DFT results

Compound  Space group  Case  Theory  Remark  Result
tetragonal scheelite BVO  -  rhenium on the vanadium site, 1 in 4  r²SCAN  doubtful: it includes the strain energy of another functional's geometry  substitution energy E_sub 4.8 eV
CaScZnGa  -  thin (110)-oriented layer, about 7 Å thick, with La for the outermost Ca  DFT-LDA  -  density of states N(E) averaged over approximately E_F ± 0.2 eV 0.890 states/eV per atom
tetragonal HfTiCu3  P4/nmm  scandium on the hafnium site, 1 in 8  r²SCAN  -  lattice parameter a 3.201 Å; lattice parameter c 14.22 Å; ⟨d_NN⟩ (dopant site, 10-fold coordination) 2.729 Å; relative change in volume per atom 0.014 %
tetragonal PtCoCu2  I-4m2  -  GGA-PBEsol  -  ν_VRH 0.345; longitudinal wave speed c_L in a polycrystal 4.845 km s⁻¹; aggregate shear-wave velocity V_S 2.357 km s⁻¹; Debye temperature (elastic) 342.8 K
trigonal WMo2AlN4  P3m1  neutral molybdenum monovacancy (site 1 of 2), 32-atom cell  HSE  -  density of states N(E) averaged over approximately E_F ± 0.4 eV 0.276 states/eV per atom
NdIrP  I41md  -  MACE-MPA-0 (machine-learned potential)  -  V/N 20 Å³/atom
MgLa2P2  -  (100) film, about 12 Å thick (on the ordered crystal's own axes), with Sc for the outermost La  HSE12s  -  calculated energy band gap 0.0 eV
tetragonal Ga5As3Sb2  I-4m2  (100)-oriented surface, 4.1 Å film  GGA-PBEsol  -  surface energy 0.5 J/m2
IrNi5  P-62m  (10-10) surface, 3.8 Å film  r²SCAN  doubtful: it includes the strain energy of another functional's geometry  surface energy 2.3 J/m2
tetragonal GaO (gallium monoxide)  P41212  (001)-oriented surface, 9.0 Å film  HSE  -  calculated energy band gap 0.0 eV
orthorhombic Al4P2AsSb  Amm2  neutral phosphorus monovacancy, 48-atom cell  HSE  -  calculated largest energy gap near the Fermi level 0.249 eV; calculated E_LUMO − E_HOMO 0.180 eV; largest local spin magnetic moment μ_spin 0.111 Bohr magnetons
PtPdTe4  -  thin (110)-oriented layer, about 12 Å thick (on the ordered crystal's own axes), with Se for the outermost Te  GGA-PBEsol  -  work function Φ 4.9 eV